Formula, Space group, Case, Theory, Remark, Directional harmonic mean hole mass ⟨1/m_h*⟩⁻¹ [mₑ]
KBeP, "P6_3/mmc, #194", -, LDA, -, 0.407
C9H3F2NO2S, "C2/c, #15", -, HSE06+D3(BJ), doubtful, 4.424
Mg2PbCl6, P-31m, -, LDA, doubtful, 1.338
C3H6S, P21/c, at 3 GPa, rVV10, doubtful, 2.047